Calculated properties

Crystal  Space group  System  Functional  Remark  Theoretical gap between filled and empty levels [eV]
Cd4Hg3Te7  C2  Al substituting for Cd (site 3 of 4), 1 in 8  r2SCAN  -  0.000
Pb3Sn3SeTe5  No. 10  In substituting for Pb (InPb) (next to 6 Te), substitution level 1/6  HSE06  -  0.000
YbMnSb2  P4/nmm  Mo substituting for Mn, 1 in 8  HSE06  4f levels left out  0.000
ZrSnS3Se  No. 12  Pb substituting for Sn (PbSn) (next to 4 S and 2 Se), substitution level 1/4  LDA  -  0.000